DFT results

Q: What does GGA-PBEsol give for the band of the bend of OH bonded to Si (one mode per cell) at the reacting site after the step O-H* + O-Si(nPr)Cl2* → (O)2Si(nPr)Cl* + HCl (earlier: Si(nPr)Cl3 binds at O-H and loses Cl as HCl) on a-SiO2 with 4.1 surface OH sites per nm² (in-plane cell area of 1.5 nm²) (remark: not checked against measurements; one small patch, and a learned potential made the glass; the product may have lower forms; rough, from few k-points)?
A: The absolute IR intensity A per cell (E ∥ surface, both directions summed) is 320 km/mol.